reaction of adsorbed MoCl₅ with adsorbed B to give adsorbed MoCl₄ and adsorbed BCl on Mo(110) pre-covered with 23.2 B atoms per nm², in-plane cell area 1.12 nm² by RPBE//rev-vdW-DF2 (remark: the barrier may be too low, as DFT didn't follow the whole path; DFT didn't follow the whole path) -> activation energy relative to the separately adsorbed reactants 0.59 eV
amorphous InGaZnO₄ generated with a cooling rate of 3 K/ps, O atom (bonded to 2 In and 1 Ga; 2.97 Å from the defect) at interstitial H (charge -1; as a hydroxyl; nearest metals In at 2.3 Å, Ga at 2.5 Å, In at 2.5 Å, Ga at 2.8 Å and Zn at 3.0 Å) by LAK on r2SCAN geometries (remark: such values missed their lab check; a learned potential made the glass; metals trap two of the electrons, and in HSE06 such forms are almost never as stable as charge +1) -> ¹⁷O NMR quadrupolar coupling parameter C_Q 4.40 MHz
bare Ru(0001) surface, HfI4 adsorbed on a full inhibitor layer of acetylacetone (enol) (bound by Hacac → C5H7O2* + ½ H2; 2.5 per nm²), less one molecule per cell,, A = 1.57 nm² per cell by transition-state theory on rev-vdW-DF2//r2SCAN+rVV10 (remark: not checked against measurements; with estimated vibrations) -> Arrhenius activation energy of molecular desorption at 250 °C 1.65 eV, log10 of the first-order rate constant for molecular desorption in s⁻¹ at 150 °C -1.1, log10 of the first-order rate constant for molecular desorption in s⁻¹ at 250 °C 2.7, log10 of the first-order rate constant for molecular desorption in s⁻¹ at 350 °C 5.2
4-atom Ir cluster on the bare TiC(100) surface, minimum-energy configuration found, non-reacted with the surface by r2SCAN+rVV10 (remark: this method missed its lab check) -> energy per atom to break the cluster up completely into isolated adatoms on the surface 0.94 eV, binding energy of one atom to the rest of the adsorbed cluster, relative to an isolated adatom (positive if bound) 1.13 eV, excess energy per atom relative to the bulk metal 1.57 eV, per-atom atomisation energy of the adsorbed cluster into gas-phase atoms, leaving the clean slab 6.01 eV, fragmentation energy, N → 2 + 2 atoms, both fragments adsorbed 1.62 eV
organosilicate glass (SiCOH) with one methyl group to three Si (modelled as Si30C10O55H30), reaction Si-O + HF → Si-F + H-O of one molecule with one Si-O bond, at one 1.6 Å bond picked as typical, with the attacked Si bonded to 4 O, and the leaving O to 2 Si at an angle of 164° to the bond, in the product by r2SCAN+rVV10 (remark: the glass is a bond-switching model) -> distance between the attacked Si and the leaving O 3.27 Å, Si–F distance (attacked atom to the molecule's F) 1.58 Å, F(molecule)–H(transferred) distance 2.89 Å, O(leaving)–H(transferred) distance 0.97 Å
amorphous mixed oxide of indium, gallium and zinc in the atomic proportions 3:1:1, O atom (bonded to 3 In and 1 Zn; 2.97 Å from the defect) at an O vacancy holding one H (charge -1; as H on metal; the missing O was bonded to 2 In and 2 Zn; nearest metals Ga at 1.6 Å, In at 1.6 Å, Zn at 2.1 Å, Ga at 3.2 Å and Zn at 3.4 Å) by HSE06 on r2SCAN geometries (remark: such values missed their lab check; a learned potential made the glass; it may ionize in a larger cell; metals trap two of the electrons, and in HSE06 such forms are almost never as stable as charge +1) -> ¹⁷O NMR quadrupolar coupling parameter C_Q 3.04 MHz
gas-phase dissociative ionization e⁻ + CrO2Me2 → Cr(O)Me2 + O⁺ + 2 e⁻ by r2SCAN-D4//ωB97X-D3(BJ) (remark: not checked against measurements; the double hybrid and the other functionals disagree) -> thermodynamic threshold energy at 0 K 19.37 eV
hydroxylated bixbyite Y₂O₃(111) surface with 3.1 bridging OH groups per nm², surface Y atom (bonded to 6 O, and to Cl of the adsorbate; 1.2 Å below the adsorbate-free surface's top heavy atom) beside the adsorbed product of the step O-H* + HfCl4 → O-HfCl3* + HCl, adsorption density 0.52 nm⁻² by r2SCAN ΔSCF on r2SCAN+rVV10 geometries (remark: its lab check passed, but had no case like this; the product may have lower forms; less sure for a transition metal in a compound) -> binding energy offset of the yttrium 3d5/2 photoemission peak from the substrate's own peak 0.75 eV, ΔBE_initial(Y 3d5/2) vs. substrate peak 0.76 eV, final-state contribution to the Y 3d5/2 core-level shift relative to the substrate peak -0.01 eV
SiHMe3 adsorbed on α-cristobalite SiO2(101) with 4.9 Si-CH3 per nm², coverage 0.61 per nm², intact by HSE06-D3//r2SCAN+rVV10 (remark: not checked against measurements) -> electronic adsorption energy ΔE_ads, exothermic negative -0.37 eV
La₂Ni₅C₃ in P4/mbm, geometry optimized at the r²SCAN level by GGA-PBEsol -> average Fermi velocity 1.90 ×10⁵ m/s
atomic F adsorbed on hydroxylated tetragonal SrTiO3(001), SrO-ended, with 3.3 OH that bridge two Sr and 3.3 lattice OH per nm², 0.83/nm² coverage by rev-vdW-DF2//r2SCAN+rVV10 (remark: not checked against measurements; the real surface's reconstruction is left out; the surface is metastable, as it has a lower form; a bond of the surface opens) -> electronic adsorption energy ΔE_ads, exothermic negative -3.21 eV, adsorption energy referenced to half a gas-phase F₂ molecule -2.04 eV
non-crystalline In-Ga oxide of metal composition In:Ga = 1:1, Ga atom (bonded to 4 O; 3.52 Å from the defect) at interstitial H (charge +1; as a hydroxyl; nearest metals In at 2.6 Å, Ga at 2.8 Å, In at 2.8 Å, Ga at 3.0 Å and Ga at 3.0 Å) by r²SCAN (remark: not checked against measurements; a learned potential made the glass; without the cell's charged background, about 0.2 eV higher per unit of positive charge; with the core hole its sign may differ) -> initial-state gallium 1s core-electron binding energy minus its mean value in the film without defects 0.25 eV, ΔE_B(Ga 1s, initial state) with respect to the same site in the defect-free cell 0.22 eV
elementary step Al(N(CH₃)₂)(acac)_ad → Al(acac)_ad + N(CH₃)₂_ad on the Al/Rh-terminated (110) face of RhAl, acac: acetylacetonate by harmonic transition-state theory on optB88-vdW//rev-vdW-DF2 (remark: the same calculation in rev-vdW-DF2 missed its lab check on barriers) -> log10(k_1/s⁻¹), forward step, T = 200 °C 2.4, log10(k_1/s⁻¹), forward step, T = 300 °C 4.4, log10(k_1/s⁻¹), forward step, T = 400 °C 5.8, 300 °C reverse rate constant per site at unit coverages, log10(k/s⁻¹) 9.7
dissociative electron attachment to gas-phase C₂F₅Cl yielding F⁻ and CF₂ClCF₂, parent molecule: chloropentafluoroethane by B2GP-PLYP-D3(BJ)//ωB97X-D3(BJ) (remark: not checked against measurements) -> thermodynamic threshold energy at 0 K 1.83 eV
baddeleyite (ZrO₂), nitrogen at the oxygen position, charge 0, spin 1/2, on the O site with 3 Zr at a mean 2.09 Å, about C1 symmetry, nucleus: Zr with 6 O at 2.04 to 2.27 Å and 1 N at 2.20 Å, 2.2 Å from the atom with the most spin by r2SCAN on HSE06 geometries (remark: this charge is never the stable one; the isotropic part lacks core polarization; in a test radical the isotropic part was over 25% off the all-electron value) -> Zr-91 spin-dipolar hyperfine constant A_dip (A∥ = A_iso + 2A_dip) 0.58 MHz
8.9° [111] asymmetric tilt grain boundary (0 1 1̄)/(1 5 6̄) in fcc Ir by r²SCAN -> circumradius of the largest empty Delaunay sphere through the nuclei 2.16 Å
amorphous mixed oxide of indium, gallium and zinc in the atomic proportions 1:4:1, O atom (bonded to 1 In and 2 Ga; 3.10 Å from the defect) at an O vacancy (charge 0; the missing O was bonded to 3 Ga; nearest metals Ga at 1.6 Å, Ga at 1.7 Å, Ga at 2.4 Å, Ga at 2.8 Å and Ga at 3.2 Å) by LAK on r2SCAN geometries (remark: such values missed their lab check; a learned potential made the glass) -> ¹⁷O NMR quadrupolar coupling parameter C_Q 5.04 MHz
pair of neutral V and I atoms in vacuum, state: lowest found, energy reference: free atoms by scalar-relativistic MP2 (remark: not checked against measurements) -> V(r = 0.9 Å) 264.9 eV, V(r = 1 Å) 176.3 eV, V(r = 1.1 Å) 115.9 eV, V(r = 1.2 Å) 76.53 eV, V(r = 1.3 Å) 50.95 eV, V(r = 1.4 Å) 33.80 eV
initially clean Ge(100)-p(2×2) with buckled dimers after adsorption of 18.8 O atoms per nm², surface area of 1.28 nm² per cell by rev-vdW-DF2//r2SCAN+rVV10 (remark: a rebuilt layer, which a real surface needn't reach; r2SCAN+rVV10 missed its lab check on level shifts) -> vacuum level offset between the modified and unmodified surfaces (modified minus unmodified), referenced to the bulk-like region of the slab 1.07 eV
2H-MoS₂ in P6₃/mmc, gold at the molybdenum position by HSE (remark: spin-orbit coupling matters here, and is left out; less sure for a partly filled d or f shell; a charge may not be stable; a lower state may be missing) -> trap level E_t − E_v (-2/-1) 1.28 eV, trap depth E_c − E_t (-2/-1) 0.17 eV
pristine Co(0001), surface Co atom (bonded to 9 Co, and to Cl of the adsorbate; 0.1 Å above the adsorbate-free surface's top heavy atom; one of 7 alike) beside reacted Si2Cl6 (split into Cl3Si2 (on Co) and 3 × Cl (on Co)), adsorption density 1.19 nm⁻² by PBEsol ΔSCF on r2SCAN+rVV10 geometries (remark: its lab check passed, but had no case like this; its calibration, in a metal, may not carry over; other products may be lower; about the mean of a spin-split line) -> Co 2p3/2 XPS peak position on a Fermi-referenced binding-energy scale calibrated with one measured line 778.07 eV
unimolecular decomposition of CH₂I₂(g) to CHI₂(g) and H(g) by r2SCAN-D4//ωB97X-D3(BJ) (remark: not checked against measurements) -> 0 K bond dissociation energy 3.85 eV
gas-phase ion-pair formation e⁻ + GeMe(OH)2 → GeMe(OH)⁺ + OH⁻ + e⁻ by ωB97M-V//ωB97X-D3(BJ) (remark: not checked against measurements) -> thermodynamic threshold energy at 0 K 9.40 eV
Ti in P6₃/mmc, fully relaxed (0001)[11̄00] shear deformation by r²SCAN (remark: in r2SCAN the structure is unstable, or nearly so, even before it's strained) -> strain along the plane normal under 19.2% shear 0.4 %, strain along the plane normal under 20.1% shear 0.4 %, strain along the plane normal under 21% shear 2.0 %
Co interstitial in a-CaMgSi₂O₆, charge state -1, averaged over the lowest-energy site in each cell by r²SCAN (remark: this method missed its lab check; a learned potential made the glass) -> d_NN of Co 1.96 Å
monoclinic HfO2 in P21/c, interstitial Au, net spin 0 μB at charge +3 and 1 μB at charge +2 by HISS (remark: one charge is never the lowest (negative U); this method missed its lab check) -> trap level E_t − E_v (+2/+3) 2.72 eV, trap depth E_c − E_t (+2/+3) 3.86 eV
regular As-As bond near the Al₂O₃/As-terminated In₀.₅Ga₀.₅As(001) interface, 1.2 Å into the In0.5Ga0.5As from interface 1, the upper As-terminated (001) face of In0.5Ga0.5As against Al2O3, total charge 0, reaction: among the atoms of As-As + H2, a step that breaks As-As and H-H and forms As-H and As-H by r²SCAN (remark: one path at one site in one model; a more direct path may be much lower; only H's modes are counted, with one too many at the saddle; not checked against measurements) -> ZPE correction to E_a,fwd with ordinary hydrogen (protium) -0.023 eV, zero-point energy contribution to the forward reaction barrier for deuterium -0.016 eV, zero-point contribution to the barrier of the back reaction with hydrogen -0.073 eV, ZPE correction to the reverse activation energy (D) -0.052 eV, zero-point energy contribution to ΔE of reaction, with hydrogen 0.050 eV, ΔE_ZPE (reaction, D) 0.035 eV
gas-phase dissociative ionization e⁻ + AsMe2(NCO) → AsMe(NCO) + CH3⁺ + 2 e⁻ by B2GP-PLYP-D3(BJ)//ωB97X-D3(BJ) (remark: not checked against measurements) -> thermodynamic threshold energy at 0 K 12.42 eV
CH₂CH(ads) → C₂H₂(ads) + H(ads) on the W(110) surface by harmonic transition-state theory on RPBE//rev-vdW-DF2 -> log10(k_1/s⁻¹), forward step, T = 200 °C 12.1, log10(k_1/s⁻¹), forward step, T = 300 °C 12.2, log10(k_1/s⁻¹), forward step, T = 400 °C 12.3, 300 °C reverse rate constant per site at unit coverages, log10(k/s⁻¹) 0.2
hydrogenated amorphous silicon carbon nitride (SiCN:H) with 39 at.% H (model composition Si₃₆N₂₂C₂₈H₅₄), reaction Si-H + NH3 → Si-NH2 + H2 of one molecule with one Si-H bond, at one 1.49 Å bond picked for a low product, with the attacked Si bonded to 1 H, 2 N and 1 C, and the leaving H to 1 Si by PBE0-D3(BJ) on r2SCAN+rVV10 geometries (remark: the glass is a bond-switching model) -> calculated band gap at Γ of the host cell before the molecule is added 5.67 eV, calculated Γ-point band gap of the supercell in the pre-reaction complex 5.68 eV, calculated gamma-point energy gap of the simulation cell at the TS geometry 5.32 eV, calculated cell bandgap at the Γ point after the reaction 5.66 eV
Br_S in free-standing monolayer 1T-ZrS₂ by dielectric-dependent range-separated hybrid r2SCAN -> stable charge state at midgap Fermi level 1 e, highest stable charge state 1 e, lowest accessible stable charge state q 0.00 e
gaseous PbCl2, name: lead dichloride by binary-encounter-Bethe (BEB) theory on Hartree-Fock orbitals with an ωB97M-V threshold (remark: not checked against measurements; too low, as an outer core shell is left out) -> peak electron-impact TICS 10.5 Å², electron energy at which the ionization cross section peaks 62 eV